DFT-r2SCAN gives NaYCd₂O₄ (I4/mmm, No. 139) an average electron effective mass of 0.23 m_e.
r2SCAN+rVV10 gives Ba₂GaSbO (P2₁/m, No. 11) an average electron effective mass of 0.24 m_e.
r2SCAN+rVV10 gives BaCuBr5 (C2/c) an average electron effective mass of 0.64 m_e.
DFT-r2SCAN predicts that LiCaAlN2 (P21/c) has an average electron effective mass of 0.73 m_e.
r2SCAN+rVV10 gives BiUS₄ (P2/m, No. 10) an average electron effective mass of 7.20 m_e.
r2SCAN+U predicts that V₃W(PO₄)₆ (P1, No. 1) has an average electron effective mass of 24.00 m_e.
r2SCAN+rVV10 gives Na₃Bi₂CrSe₆ (C2/m, No. 12) an average electron effective mass of 1.30 m_e.
DFT-r2SCAN gives Na₂SbB₃O₈ (P2₁/c, No. 14) an average electron effective mass of 0.68 m_e.
r2SCAN+U gives NaGdCoWO₆ (P2₁, No. 4) an average electron effective mass of 9.30 m_e.
r2SCAN+rVV10 gives Cs₂GeP₂ (Ibam, No. 72) an average electron effective mass of 0.98 m_e.
r2SCAN+U gives spinel MnCr₂O₄ an average electron effective mass of 1.00 m_e.
r2SCAN+rVV10 predicts that C₁₄H₂₄Cl₁₂MnN₈Nb₆ (Fm3̄m, No. 225) has an average electron effective mass of 23.00 m_e.
DFT-r2SCAN gives RuAsTe (P2₁/c, No. 14) an average electron effective mass of 0.72 m_e.
r2SCAN+rVV10 gives BaSr₂Te₃ (Immm, No. 71) an average electron effective mass of 0.37 m_e.
r2SCAN+U+rVV10 predicts that KAgNiCl6 (P312) has an average electron effective mass of 12.00 m_e.
r2SCAN+rVV10 predicts that C20H16 (P-1) has an average electron effective mass of 16.00 m_e.